At the r2SCAN+rVV10 level, a Mn_Pt center in L10 PtCo (P4/mmm, no. 123) (1 of 16 replaced) shows a near-Fermi-level density of states (DOS, window half-width ≈ 0.4 eV) of 0.840 states/eV per atom, a spin polarisation near the Fermi level of -63.59 %, a net spin magnetization integrated over the cell of 41.78 Bohr magnetons and a largest local spin magnetic moment μ_spin of 3.664 Bohr magnetons. According to rVV10, a Cs_K center in a sheet of OsKOCl₄ (1 of 4 replaced) has a work function Φ of 6.69 eV.